When nitrogen on the oxygen site in θ-alumina (charge +2, spin 1/2, on the O site with 3 Al at a mean 1.83 Å, about C1 symmetry, nucleus: Al with 4 O at 1.72 to 1.85 Å, 2.7 Å from the atom with the most spin) is calculated with HSE06 (remark: the isotropic part lacks core polarization), the ²⁷Al principal hyperfine constant A$_{ii}$ (smallest in magnitude) is -2.17 MHz, the principal ²⁷Al hyperfine coupling of second-largest magnitude is -4.99 MHz and the aluminum-27 A-tensor principal value with the largest magnitude is -5.25 MHz.